DFT results

Cd₂Co₂AuRhTa₂ in P-4m2, No. 115, 1 + 1 superlattice by MS-B86bl (remark: doubtful: it includes the strain energy of another functional's geometry) => E_form -0.04 eV atom⁻¹
Co-Ir-Pt-Cu compound CoIrPt₂Cu₂ in C2/m, No. 12, 1 + 1 superlattice by BEEF-vdW (remark: doubtful: it includes the strain energy of another functional's geometry) => E_form 0.03 eV atom⁻¹